Within HSE06+SOC, the CdSe0.9375S0.0625/aluminum antimonide interface on Zn0.5625Mg0.4375Te(110) is found to have a VBO (first layer relative to the second layer) of -1.154 eV, a theoretical band gap E_g of the first layer of 1.243 eV and a theoretical band gap E_g of the second layer of 1.483 eV.
R-3m Ca2AsI(10-14) on P-4m2 CdZnTe2(001) [zincblende (100)] was studied in r²SCAN+rVV10 with HSE06 band edges, where its VBO (film relative to the substrate) equals -0.34 eV and its CBO (film relative to the substrate) equals 0.24 eV.
Within DFT-r2SCAN, H as an interstitial at the interface of Ti3SiC2(0001) on 4H-SiC(0001) (3.05×10¹⁴ per cm²) (remark: a nearly equal site gives another shift; the reference site may not be converged; an idealized interface; this method failed its lab check on Si and Ge) is found to have a ΔE_seg from 4H-SiC of -2.41 eV, a ΔE_seg (Ti3SiC2 bulk → interface) of -0.04 eV and a partition energy, bulk Ti3SiC2 minus bulk 4H-SiC of -2.36 eV.
a tin (100) coating on cadmium fluoride (111) was studied in r²SCAN+rVV10 with HSE06 band edges, where its barrier height Φ_Bn equals 0.27 eV.